Simulation summary

Calculations on Ca₄O₅Zn (I4) with HSE06 yield a net magnetic moment μ of 0.0 μ_B/atom.
With r2SCAN, we obtain for SrNiO2 (C2/c) a net magnetic moment μ of 0.0 μ_B/atom.
Calculations on La₂MgO₆Sn (P2₁/c) with r2SCAN yield a net magnetic moment μ of 0.0 μ_B/atom.
Calculations on aluminum selenide (Cmc2₁) with r2SCAN yield a net magnetic moment μ of 0.0 μ_B/atom.
With r2SCAN, we obtain for Co₂MnN₃ (Imm2) a net magnetic moment μ of 0.0 μ_B/atom.
Calculations on Mg10Hg2B18O39 (P3m1) with r2SCAN yield a net magnetic moment μ of 0.0 μ_B/atom.
Calculations on AgBa₇Ca₈O₁₆ (Pm) with r2SCAN yield a net magnetic moment μ of 0.0 μ_B/atom.
Calculations on Mg₁₁S₁₆VZn₄ (I4/mmm) with r2SCAN (remark: the magnetic order is undecided) yield a net magnetic moment μ of 0.1 μ_B/atom.
Calculations on CsGe₄Ir₄Th (P4/nmm) with PBEsol yield a net magnetic moment μ of 0.0 μ_B/atom.
Calculations on Li₈Te₁₂Th₃Zr (C2) with r2SCAN yield a net magnetic moment μ of 0.0 μ_B/atom.
Calculations on Cs3Rb(SO4)Te (Pmc21) with HSE06 yield a net magnetic moment μ of 0.0 μ_B/atom.
Calculations on La₅Si₄ (P6/mmm) with r2SCAN yield a net magnetic moment μ of 0.1 μ_B/atom.